Computed values

## Pb2SeTe (Pmn21), (100) surface, 11.1 Å film
HSEsol results
E_vac − E_CBM: 4.0 eV

## Co2Cu2Al(10-11) slab (R-3m, No. 166), d_slab = 8.8 Å
HSE06 results
remark: doubtful
work function: 4.1 eV